ωB97X-D3(BJ) gives the product complex of the gas-phase ligand exchange VCl4 + Al(C2H5)3 → V(C2H5)Cl3 + Al(C2H5)2Cl (doublet) a length of the V–Cl bond that is cleaved in the reaction of 2.47 Å, a Mayer bond order of the V–Cl bond broken in the reaction of 0.56, a length of the Al–C bond that is cleaved in the reaction of 4.74 Å, a Mayer bond order of the Al–C bond broken in the reaction of 0.00, a r_V–C (bond formed during the reaction) of 1.99 Å and a Mayer bond index of the V-C bond that the reaction creates of 1.09.